Calculated properties

transition-state theory on HSE06-D3(BJ)//r2SCAN+rVV10 run on amorphous HfO2 film surface with an areal OH density of 6.7/nm², reaction O-H* + SiH4 → O-SiH3* + H2, 1.19 nm² periodic slab, gas held at 10 Pa (remark: not checked against measurements; one patch of a glass that a learned potential made) finished: Arrhenius activation energy of desorption of the gaseous product (250 °C) = 0.02 eV, log10 of the rate constant of desorption of the gaseous product in s⁻¹ (250 °C) = 12.5